According to HSE06@PBE, Ca2NH (P-6m2) (at 6 GPa) has a calculated energy band gap of 2.4 eV.